With r2SCAN+U, we obtain for Ag₂Mn(BO₃)₂ [R3̄, #148] a rms displacement at 298 K (O, c) of 0.104 Å and a rms displacement at 298 K (O, perpendicular to c) of 0.077 Å.
With r²SCAN, we obtain for SrGe(PO4)2 [C2/c] a rms displacement at 298 K (P, a) of 0.070 Å, a rms displacement at 298 K (P, b) of 0.059 Å, a rms displacement at 298 K (P, c) of 0.065 Å, a rms displacement at 298 K (O, a) of 0.085 Å, a rms displacement at 298 K (O, b) of 0.087 Å and a rms displacement at 298 K (O, c) of 0.088 Å.
With r2SCAN+U, we obtain for CaCoP₂O₇ [P1̄, #2] a rms displacement at 298 K (Ca, a) of 0.121 Å, a rms displacement at 298 K (Ca, b) of 0.107 Å, a rms displacement at 298 K (Ca, c) of 0.085 Å, a rms displacement at 298 K (Co, a) of 0.079 Å, a rms displacement at 298 K (Co, b) of 0.077 Å and a rms displacement at 298 K (Co, c) of 0.086 Å.
With r²SCAN, we obtain for Al₂O₃ [C2/m, #12] a rms displacement at 298 K (Al, a) of 0.056 Å, a rms displacement at 298 K (Al, b) of 0.055 Å, a rms displacement at 298 K (Al, c) of 0.058 Å, a rms displacement at 298 K (O, a) of 0.061 Å, a rms displacement at 298 K (O, b) of 0.061 Å and a rms displacement at 298 K (O, c) of 0.062 Å.
With r²SCAN, we obtain for bilayer ruthenate Ca₃Ru₂O₇ a rms displacement at 298 K (Ca, a) of 0.077 Å, a rms displacement at 298 K (Ca, b) of 0.089 Å, a rms displacement at 298 K (Ca, c) of 0.085 Å, a rms displacement at 298 K (Ru, a) of 0.057 Å, a rms displacement at 298 K (Ru, b) of 0.055 Å and a rms displacement at 298 K (Ru, c) of 0.053 Å.
With r2SCAN+rVV10, we obtain for Sr₅Sb₃ [P6₃/mcm, #193] a rms displacement at 298 K (Sr, c) of 0.163 Å, a rms displacement at 298 K (Sr, perpendicular to c) of 0.111 Å, a rms displacement at 298 K (Sb, c) of 0.130 Å and a rms displacement at 298 K (Sb, perpendicular to c) of 0.092 Å.
Calculations on Na2PtO2 [Immm] with r²SCAN yield a rms displacement at 298 K (Na, a) of 0.112 Å, a rms displacement at 298 K (Na, b) of 0.101 Å, a rms displacement at 298 K (Na, c) of 0.114 Å, a rms displacement at 298 K (Pt, a) of 0.063 Å, a rms displacement at 298 K (Pt, b) of 0.082 Å and a rms displacement at 298 K (Pt, c) of 0.081 Å.
Calculations on Al3CrO6 [Pc] with r2SCAN+U yield a rms displacement at 298 K (O, a) of 0.059 Å, a rms displacement at 298 K (O, b) of 0.057 Å and a rms displacement at 298 K (O, c) of 0.059 Å.
With r2SCAN+U, we obtain for U₂O(PO₄)₂ [Cmce, #64] a rms displacement at 298 K (U, a) of 0.079 Å, a rms displacement at 298 K (U, b) of 0.063 Å, a rms displacement at 298 K (U, c) of 0.070 Å, a rms displacement at 298 K (P, a) of 0.087 Å, a rms displacement at 298 K (P, b) of 0.070 Å and a rms displacement at 298 K (P, c) of 0.069 Å.
Calculations on ordered Ge₀.₅Si₀.₅As₀.₅P₀.₅ [P3m1, #156] with r2SCAN+rVV10 yield a rms displacement at 298 K (Ge, c) of 0.120 Å, a rms displacement at 298 K (Ge, perpendicular to c) of 0.088 Å, a rms displacement at 298 K (Si, c) of 0.118 Å, a rms displacement at 298 K (Si, perpendicular to c) of 0.084 Å, a rms displacement at 298 K (As, c) of 0.119 Å and a rms displacement at 298 K (As, perpendicular to c) of 0.091 Å.
With r²SCAN, we obtain for NaCu₃F₇ [C2/c, #15] a rms displacement at 298 K (F, a) of 0.128 Å, a rms displacement at 298 K (F, b) of 0.129 Å and a rms displacement at 298 K (F, c) of 0.118 Å.
With r²SCAN, we obtain for Ru2B3 [P63/mmc] a rms displacement at 298 K (Ru, c) of 0.039 Å, a rms displacement at 298 K (Ru, perpendicular to c) of 0.046 Å, a rms displacement at 298 K (B, c) of 0.060 Å and a rms displacement at 298 K (B, perpendicular to c) of 0.063 Å.
Calculations on SrGa₂B₂O₇ [Cmcm, #63] with r²SCAN yield a rms displacement at 298 K (Sr, a) of 0.091 Å, a rms displacement at 298 K (Sr, b) of 0.077 Å, a rms displacement at 298 K (Sr, c) of 0.108 Å, a rms displacement at 298 K (Ga, a) of 0.069 Å, a rms displacement at 298 K (Ga, b) of 0.079 Å and a rms displacement at 298 K (Ga, c) of 0.083 Å.
Calculations on LaAgOSe [P4/nmm, #129] with r²SCAN yield a rms displacement at 298 K (Ag, c) of 0.144 Å, a rms displacement at 298 K (Ag, perpendicular to c) of 0.141 Å, a rms displacement at 298 K (La, c) of 0.085 Å, a rms displacement at 298 K (La, perpendicular to c) of 0.075 Å, a rms displacement at 298 K (O, c) of 0.098 Å and a rms displacement at 298 K (O, perpendicular to c) of 0.081 Å.
Calculations on ErCrTeO6 [P-31c] with r2SCAN+U yield a rms displacement at 298 K (O, c) of 0.077 Å and a rms displacement at 298 K (O, perpendicular to c) of 0.072 Å.
With r²SCAN, we obtain for Ca₂BiO₂(AsO₄) [Cmc2₁, #36] a rms displacement at 298 K (As, a) of 0.089 Å, a rms displacement at 298 K (As, b) of 0.082 Å, a rms displacement at 298 K (As, c) of 0.072 Å, a rms displacement at 298 K (O, a) of 0.108 Å, a rms displacement at 298 K (O, b) of 0.112 Å and a rms displacement at 298 K (O, c) of 0.096 Å.